Computed values

SrYAgSeS$_2$ (space group Cmcm, no. 63); r2SCAN; zz component of the Ag electric-field-gradient tensor in its principal axis system: 4.79 ×10²¹ V/m²; Ag quadrupolar asymmetry parameter η$_Q$: 0.37; zz component of the Sr electric-field-gradient tensor in its principal axis system: 2.45 ×10²¹ V/m²; Sr quadrupolar asymmetry parameter η$_Q$: 0.95; Sr quadrupolar coupling magnitude: 18.1 MHz; highest zero-field quadrupole resonance frequency of the Sr nuclei: 2.78 MHz
Sc3Ru2Ir (space group P4/mmm); r2SCAN; ε$_2$^inter(3 eV): 12; ε$_2$^inter(5 eV): 14
CsGdTe$_2$ (space group P6$_3$/mmc, no. 194); r2SCAN+rVV10; VB1–VB2 splitting in the spin channel of the VBM: 0.00 eV
PdZn$_5$ (space group Pmmn, no. 59); r2SCAN; DOS at the Fermi level: 0.23 per eV per atom